formula; system; theory; remark; result
scission of surface-bound SiClCH₃ into surface-bound CH₃ and SiCl on Ir(111); -; harmonic transition-state theory on RPBE//rev-vdW-DF2; -; "decadic logarithm of the forward rate coefficient in s⁻¹ at 200 °C 5.7; decadic logarithm of the forward rate coefficient in s⁻¹ at 300 °C 6.9; decadic logarithm of the forward rate coefficient in s⁻¹ at 400 °C 7.7; log10 of the backward rate constant in site⁻¹ s⁻¹ at 300 °C and unit coverages 5.8"
the reaction CH2CHO* + O* → CH2CO* + OH* on Ru(0001); -; harmonic transition-state theory on optB88-vdW//rev-vdW-DF2; the same calculation in rev-vdW-DF2 missed its lab check on barriers; "base-10 logarithm of the per-site forward rate constant in s⁻¹ at 200 °C and unit coverages -0.8; base-10 logarithm of the per-site forward rate constant in s⁻¹ at 300 °C and unit coverages 1.7; base-10 logarithm of the per-site forward rate constant in s⁻¹ at 400 °C and unit coverages 3.5; log10 of the backward rate constant in site⁻¹ s⁻¹ at 300 °C and unit coverages 4.8"
N₂H₄(a) → NH₂NH(a) + H(a) on the Mo(110) surface with a preadsorbed bromine density of 6.2 atoms/nm²; periodic surface cell of 1.12 square nanometres; harmonic transition-state theory on r²SCAN+rVV10//rev-vdW-DF2; the same calculation in rev-vdW-DF2 missed its lab check on clean surfaces' barriers; "decadic logarithm of the forward rate coefficient in s⁻¹ at 200 °C 6.6; decadic logarithm of the forward rate coefficient in s⁻¹ at 300 °C 7.7; decadic logarithm of the forward rate coefficient in s⁻¹ at 400 °C 8.5; log10 of the backward rate constant in site⁻¹ s⁻¹ at 300 °C and unit coverages -2.4"
reaction Ru(tmm)* → Ru(CH2C(CH)CH2)* + H* on Al-terminated RuAl(100) precovered with 1.9 tmm per nm²; 1.07 nm² cell, tmm: trimethylenemethane; harmonic transition-state theory on optB88-vdW//rev-vdW-DF2; "the same calculation in rev-vdW-DF2 missed its lab check on clean surfaces' barriers; the barrier may be too low, as DFT didn't follow the whole path; may be too fast, as any rise to the separated fragments isn't counted"; "decadic logarithm of the forward rate coefficient in s⁻¹ at 200 °C -4.8; decadic logarithm of the forward rate coefficient in s⁻¹ at 300 °C -1.7; decadic logarithm of the forward rate coefficient in s⁻¹ at 400 °C 0.4"
the reaction Nb(CO)3* → Nb(CO)2* + CO* on Si-terminated NbSi2(10-12); -; harmonic transition-state theory on optB88-vdW//rev-vdW-DF2; the same calculation in rev-vdW-DF2 missed its lab check on barriers; "decadic logarithm of the forward rate coefficient in s⁻¹ at 200 °C 9.3; decadic logarithm of the forward rate coefficient in s⁻¹ at 300 °C 9.8; decadic logarithm of the forward rate coefficient in s⁻¹ at 400 °C 10.2; log10 of the backward rate constant in site⁻¹ s⁻¹ at 300 °C and unit coverages 9.8"
reaction cyclo[CH(Si)CHCHCHCH]* → (Cp)* + Si* on Si-terminated TiSi(210) (axes b < c < a); -; harmonic transition-state theory on r²SCAN+rVV10//rev-vdW-DF2; "the same calculation in rev-vdW-DF2 missed its lab check on barriers; the saddle has no imaginary mode on a rigid slab; the saddle is mainly another motion than the bond's breaking"; "decadic logarithm of the forward rate coefficient in s⁻¹ at 200 °C 6.9; decadic logarithm of the forward rate coefficient in s⁻¹ at 300 °C 8.0; decadic logarithm of the forward rate coefficient in s⁻¹ at 400 °C 8.8; log10 of the backward rate constant in site⁻¹ s⁻¹ at 300 °C and unit coverages 2.8"
step in which adsorbed IrCl(CO)₃ and adsorbed AlCl₂ react to give adsorbed Ir(CO)₃ and adsorbed AlCl₃ on Al/Ir-terminated IrAl(110); -; harmonic transition-state theory on rev-vdW-DF2; "this method missed its lab check on barriers; only an estimate, as no saddle converged"; "base-10 logarithm of the per-site forward rate constant in s⁻¹ at 200 °C and unit coverages 12.8; base-10 logarithm of the per-site forward rate constant in s⁻¹ at 300 °C and unit coverages 12.9; base-10 logarithm of the per-site forward rate constant in s⁻¹ at 400 °C and unit coverages 13.0; log10 of the backward rate constant in site⁻¹ s⁻¹ at 300 °C and unit coverages 7.5"
reaction Ni(tmeda)Cl2* → Ni(tmeda)Cl* + Cl* on Ni-terminated δ-Ni2Si(100) (axes b < a < c); tmeda: tetramethylethylenediamine; harmonic transition-state theory on r²SCAN+rVV10//rev-vdW-DF2; "the same calculation in rev-vdW-DF2 missed its lab check on barriers; may be bound too weakly, as this method favours another spin"; "decadic logarithm of the forward rate coefficient in s⁻¹ at 200 °C 13.0; decadic logarithm of the forward rate coefficient in s⁻¹ at 300 °C 13.1; decadic logarithm of the forward rate coefficient in s⁻¹ at 400 °C 13.1; log10 of the backward rate constant in site⁻¹ s⁻¹ at 300 °C and unit coverages -0.2; log10 of the reaction probability per incident gas molecule at 300 °C 0.0"
elementary step HfHNCl* → HfHN* + Cl* at the Hf/N-terminated (100) surface of HfN; -; harmonic transition-state theory on optB88-vdW//rev-vdW-DF2; "the same calculation in rev-vdW-DF2 missed its lab check on barriers; the program warned about an electronic state"; "decadic logarithm of the forward rate coefficient in s⁻¹ at 200 °C 4.2; decadic logarithm of the forward rate coefficient in s⁻¹ at 300 °C 5.7; decadic logarithm of the forward rate coefficient in s⁻¹ at 400 °C 6.8; log10 of the backward rate constant in site⁻¹ s⁻¹ at 300 °C and unit coverages 9.5"
elementary step CHNH₂* → CHNH* + H* at the Al/Rh-terminated (110) surface of RhAl; -; harmonic transition-state theory on r²SCAN+rVV10//rev-vdW-DF2; the same calculation in rev-vdW-DF2 missed its lab check on barriers; "decadic logarithm of the forward rate coefficient in s⁻¹ at 200 °C 6.0; decadic logarithm of the forward rate coefficient in s⁻¹ at 300 °C 7.3; decadic logarithm of the forward rate coefficient in s⁻¹ at 400 °C 8.1; log10 of the backward rate constant in site⁻¹ s⁻¹ at 300 °C and unit coverages 2.3"
cyclo[CH(SiI₂)CHCHCHCH]_ads → Cp_ads + SiI₂_ads on IrSi(011) (Si termination, b < a < c); -; harmonic transition-state theory on rev-vdW-DF2; this method missed its lab check on barriers; "decadic logarithm of the forward rate coefficient in s⁻¹ at 200 °C 6.6; decadic logarithm of the forward rate coefficient in s⁻¹ at 300 °C 7.8; decadic logarithm of the forward rate coefficient in s⁻¹ at 400 °C 8.6; log10 of the backward rate constant in site⁻¹ s⁻¹ at 300 °C and unit coverages 10.1"
elementary step HCHO* → HCO* + H* at the Al/Co-terminated (110) surface of CoAl; -; harmonic transition-state theory on RPBE//rev-vdW-DF2; -; "decadic logarithm of the forward rate coefficient in s⁻¹ at 200 °C 13.0; decadic logarithm of the forward rate coefficient in s⁻¹ at 300 °C 13.1; decadic logarithm of the forward rate coefficient in s⁻¹ at 400 °C 13.1; log10 of the backward rate constant in site⁻¹ s⁻¹ at 300 °C and unit coverages 7.7; log10 of the reaction probability per incident gas molecule at 300 °C 0.0"
reaction AlCpCl2* → AlCpCl* + Cl* on Al/Ni-terminated NiAl(110); -; harmonic transition-state theory on rev-vdW-DF2; this method missed its lab check on barriers; "decadic logarithm of the forward rate coefficient in s⁻¹ at 200 °C 9.3; decadic logarithm of the forward rate coefficient in s⁻¹ at 300 °C 10.0; decadic logarithm of the forward rate coefficient in s⁻¹ at 400 °C 10.4; log10 of the backward rate constant in site⁻¹ s⁻¹ at 300 °C and unit coverages 11.7; log10 of the reaction probability per incident gas molecule at 300 °C 0.0"
scission of AlFI* into AlF* and I* on γ-TiAl(110) terminated by Al; -; harmonic transition-state theory on optB88-vdW//rev-vdW-DF2; the same calculation in rev-vdW-DF2 missed its lab check on barriers; "decadic logarithm of the forward rate coefficient in s⁻¹ at 200 °C 9.7; decadic logarithm of the forward rate coefficient in s⁻¹ at 300 °C 10.3; decadic logarithm of the forward rate coefficient in s⁻¹ at 400 °C 10.7; log10 of the backward rate constant in site⁻¹ s⁻¹ at 300 °C and unit coverages 11.9"
the reaction CH3C* → CH3* + C* on Al-terminated Al3Ta(110); -; harmonic transition-state theory on rev-vdW-DF2; this method missed its lab check on barriers; "decadic logarithm of the forward rate coefficient in s⁻¹ at 200 °C -7.1; decadic logarithm of the forward rate coefficient in s⁻¹ at 300 °C -3.6; decadic logarithm of the forward rate coefficient in s⁻¹ at 400 °C -1.0"
dissociation step (CH₃)₃CNH₂(ad) → CH₃C(CH₃)CH₃(ad) + NH₂(ad) on β-Mo₂N(001) with mixed Mo/N termination; -; harmonic transition-state theory on rev-vdW-DF2; this method missed its lab check on barriers; "decadic logarithm of the forward rate coefficient in s⁻¹ at 200 °C 0.9; decadic logarithm of the forward rate coefficient in s⁻¹ at 300 °C 3.0; decadic logarithm of the forward rate coefficient in s⁻¹ at 400 °C 4.5; log10 of the backward rate constant in site⁻¹ s⁻¹ at 300 °C and unit coverages -0.3; log10 of the reaction probability per incident gas molecule at 300 °C -0.9"
ScHI₂* + H* → ScI₂* + H₂* on Al₃Sc(111) (Al/Sc termination); -; harmonic transition-state theory on r²SCAN+rVV10//rev-vdW-DF2; "the same calculation in rev-vdW-DF2 missed its lab check on barriers; the saddle is only one stage's, and another may be higher; DFT didn't follow the whole path"; "base-10 logarithm of the per-site forward rate constant in s⁻¹ at 200 °C and unit coverages 4.1; base-10 logarithm of the per-site forward rate constant in s⁻¹ at 300 °C and unit coverages 5.7; base-10 logarithm of the per-site forward rate constant in s⁻¹ at 400 °C and unit coverages 6.9; log10 of the backward rate constant in site⁻¹ s⁻¹ at 300 °C and unit coverages 10.6"
surface reaction MoO(OH)* + H* → MoO* + H₂O* on the Si-terminated Mo₅Si₃(110) surface; -; harmonic transition-state theory on r²SCAN+rVV10//rev-vdW-DF2; "the same calculation in rev-vdW-DF2 missed its lab check on barriers; the saddle is only one stage's, and another may be higher; a lower path, on which other bonds change too, may exist; DFT didn't follow the whole path"; "base-10 logarithm of the per-site forward rate constant in s⁻¹ at 200 °C and unit coverages -8.8; base-10 logarithm of the per-site forward rate constant in s⁻¹ at 300 °C and unit coverages -5.1; base-10 logarithm of the per-site forward rate constant in s⁻¹ at 400 °C and unit coverages -2.5; log10 of the backward rate constant in site⁻¹ s⁻¹ at 300 °C and unit coverages 7.4"
surface reaction Si₂H₆* + Br* → SiH₃SiH₂* + HBr* on the Si-terminated (111) surface of C54 TiSi₂; -; harmonic transition-state theory on optB88-vdW//rev-vdW-DF2; the same calculation in rev-vdW-DF2 missed its lab check on barriers; "base-10 logarithm of the per-site forward rate constant in s⁻¹ at 200 °C and unit coverages 2.0; base-10 logarithm of the per-site forward rate constant in s⁻¹ at 300 °C and unit coverages 3.8; base-10 logarithm of the per-site forward rate constant in s⁻¹ at 400 °C and unit coverages 5.2; log10 of the backward rate constant in site⁻¹ s⁻¹ at 300 °C and unit coverages 10.5"
reaction Co(CH2CHCH2)* → Co* + CH2CHCH2* on Si-terminated CoSi2(111) precovered with 16.1 Si per nm²; periodic surface cell of 1.12 square nanometres; harmonic transition-state theory on r²SCAN+rVV10//rev-vdW-DF2; the same calculation in rev-vdW-DF2 missed its lab check on clean surfaces' barriers; "decadic logarithm of the forward rate coefficient in s⁻¹ at 200 °C 2.5; decadic logarithm of the forward rate coefficient in s⁻¹ at 300 °C 4.3; decadic logarithm of the forward rate coefficient in s⁻¹ at 400 °C 5.5; log10 of the backward rate constant in site⁻¹ s⁻¹ at 300 °C and unit coverages 7.8"
surface reaction CH₃CH₂CH₂_ads → CH₃CHCH₂_ads + H_ads on NiSi(010) terminated by both Ni and Si atoms (axis convention b < a < c); -; harmonic transition-state theory on rev-vdW-DF2; this method missed its lab check on barriers; "decadic logarithm of the forward rate coefficient in s⁻¹ at 200 °C 1.7; decadic logarithm of the forward rate coefficient in s⁻¹ at 300 °C 3.8; decadic logarithm of the forward rate coefficient in s⁻¹ at 400 °C 5.2; log10 of the backward rate constant in site⁻¹ s⁻¹ at 300 °C and unit coverages -0.2"
reaction Ti(N(CH3)2)3(Cp)* → Ti(CH3NCH2)(N(CH3)2)2(Cp)* + H* on Al-terminated Al3Ti(110); -; harmonic transition-state theory on r²SCAN+rVV10//rev-vdW-DF2; the same calculation in rev-vdW-DF2 missed its lab check on barriers; "decadic logarithm of the forward rate coefficient in s⁻¹ at 200 °C 0.2; decadic logarithm of the forward rate coefficient in s⁻¹ at 300 °C 2.2; decadic logarithm of the forward rate coefficient in s⁻¹ at 400 °C 3.7; log10 of the reaction probability per incident gas molecule at 300 °C -8.3"
decomposition of surface-bound WOCl to surface-bound WCl and oxygen adatom on W(110); -; harmonic transition-state theory on optB88-vdW//rev-vdW-DF2; the same calculation in rev-vdW-DF2 missed its lab check on barriers; "decadic logarithm of the forward rate coefficient in s⁻¹ at 200 °C 2.9; decadic logarithm of the forward rate coefficient in s⁻¹ at 300 °C 4.8; decadic logarithm of the forward rate coefficient in s⁻¹ at 400 °C 6.1; log10 of the backward rate constant in site⁻¹ s⁻¹ at 300 °C and unit coverages 4.7"
SiH₃OH(ads) → SiH₃(ads) + OH(ads) on Mo₃Si(110) with Si termination; -; harmonic transition-state theory on rev-vdW-DF2; this method missed its lab check on barriers; "decadic logarithm of the forward rate coefficient in s⁻¹ at 200 °C 9.5; decadic logarithm of the forward rate coefficient in s⁻¹ at 300 °C 10.0; decadic logarithm of the forward rate coefficient in s⁻¹ at 400 °C 10.4; log10 of the backward rate constant in site⁻¹ s⁻¹ at 300 °C and unit coverages 11.1; log10 of the reaction probability per incident gas molecule at 300 °C 0.0"
surface decomposition of SiH₂F* to SiHF* + H* on the Si termination of tetragonal-phase MoSi₂(112); -; harmonic transition-state theory on r²SCAN+rVV10//rev-vdW-DF2; "the same calculation in rev-vdW-DF2 missed its lab check on barriers; the path may rise further; only an estimate, as no saddle converged"; "decadic logarithm of the forward rate coefficient in s⁻¹ at 200 °C 7.0; decadic logarithm of the forward rate coefficient in s⁻¹ at 300 °C 7.9; decadic logarithm of the forward rate coefficient in s⁻¹ at 400 °C 8.6; log10 of the backward rate constant in site⁻¹ s⁻¹ at 300 °C and unit coverages 4.6"
the reaction CH3NH* → CH2NH* + H* on Si-terminated NiSi2(111); -; harmonic transition-state theory on r²SCAN+rVV10//rev-vdW-DF2; the same calculation in rev-vdW-DF2 missed its lab check on barriers; "decadic logarithm of the forward rate coefficient in s⁻¹ at 200 °C 1.5; decadic logarithm of the forward rate coefficient in s⁻¹ at 300 °C 3.3; decadic logarithm of the forward rate coefficient in s⁻¹ at 400 °C 4.6; log10 of the backward rate constant in site⁻¹ s⁻¹ at 300 °C and unit coverages 9.3"
elementary step COOH* → CO₂* + H* at the N/Ti-terminated (100) surface of TiN; -; harmonic transition-state theory on rev-vdW-DF2; this method missed its lab check on barriers; "decadic logarithm of the forward rate coefficient in s⁻¹ at 200 °C 3.0; decadic logarithm of the forward rate coefficient in s⁻¹ at 300 °C 4.5; decadic logarithm of the forward rate coefficient in s⁻¹ at 400 °C 5.6; log10 of the backward rate constant in site⁻¹ s⁻¹ at 300 °C and unit coverages 4.2"
CH₂CCHCH* + O* → CH₂CCHC* + OH* step on the (111) surface of Rh; -; harmonic transition-state theory on rev-vdW-DF2; this method missed its lab check on barriers; "base-10 logarithm of the per-site forward rate constant in s⁻¹ at 200 °C and unit coverages 0.3; base-10 logarithm of the per-site forward rate constant in s⁻¹ at 300 °C and unit coverages 2.6; base-10 logarithm of the per-site forward rate constant in s⁻¹ at 400 °C and unit coverages 4.2; log10 of the backward rate constant in site⁻¹ s⁻¹ at 300 °C and unit coverages 4.5"
the reaction Cu(cyclo[CCH2CH2CHCHCH2CH2CH])* → Cu* + cyclo[CCH2CH2CHCHCH2CH2CH]* on Al-terminated θ-CuAl2(001); -; harmonic transition-state theory on rev-vdW-DF2; "this method missed its lab check on barriers; the surface itself rearranges; the saddle has no imaginary mode on a rigid slab"; "decadic logarithm of the forward rate coefficient in s⁻¹ at 200 °C 8.4; decadic logarithm of the forward rate coefficient in s⁻¹ at 300 °C 9.2; decadic logarithm of the forward rate coefficient in s⁻¹ at 400 °C 9.8; log10 of the backward rate constant in site⁻¹ s⁻¹ at 300 °C and unit coverages 8.6"
the reaction CH3CH* → CH3C* + H* on Si-terminated ZrSi2(021) (axes c < a < b); -; harmonic transition-state theory on r²SCAN+rVV10//rev-vdW-DF2; the same calculation in rev-vdW-DF2 missed its lab check on barriers; "decadic logarithm of the forward rate coefficient in s⁻¹ at 200 °C 5.2; decadic logarithm of the forward rate coefficient in s⁻¹ at 300 °C 6.6; decadic logarithm of the forward rate coefficient in s⁻¹ at 400 °C 7.5; log10 of the backward rate constant in site⁻¹ s⁻¹ at 300 °C and unit coverages 2.4"
reaction Al(acac)(CH3)* → Al(CH3)* + acac* on Co(0001); acac: acetylacetonate; harmonic transition-state theory on RPBE//rev-vdW-DF2; -; "decadic logarithm of the forward rate coefficient in s⁻¹ at 200 °C 2.9; decadic logarithm of the forward rate coefficient in s⁻¹ at 300 °C 4.7; decadic logarithm of the forward rate coefficient in s⁻¹ at 400 °C 6.0; log10 of the backward rate constant in site⁻¹ s⁻¹ at 300 °C and unit coverages 9.3"
surface decomposition of SiH₃* to SiH₂* + H* on the Si termination of tetragonal-phase WSi₂(112); -; harmonic transition-state theory on optB88-vdW//rev-vdW-DF2; "the same calculation in rev-vdW-DF2 missed its lab check on barriers; no saddle, as the path falls straight to the products"; "decadic logarithm of the forward rate coefficient in s⁻¹ at 200 °C 7.7; decadic logarithm of the forward rate coefficient in s⁻¹ at 300 °C 8.3; decadic logarithm of the forward rate coefficient in s⁻¹ at 400 °C 8.7; log10 of the backward rate constant in site⁻¹ s⁻¹ at 300 °C and unit coverages 6.2"